DFT results

formula & system & theory & remark & area-normalised count of contacts from film hafnium to electrode rhodium [per nm²] & closest Hf(film)···Rh(electrode) contact [Å] & interatomic distance averaged over Hf(film)···Rh(electrode) contacts [Å] \\
\hline
a shorted capacitor of polar (Pca21) Hf0.5Zr0.5O2 (001) between Rh(001) electrodes & 8 cation planes thick, ordered alloy, fcc Rh strained to fit the film, abrupt single-domain model, polarization counted from cubic fluorite, at the interface that the polarization points toward & r2SCAN+rVV10 & not checked against measurements; the electrode is strained by up to 6.2%; an electrode reconstructed & 15.1 & 2.81 & 3.06 \\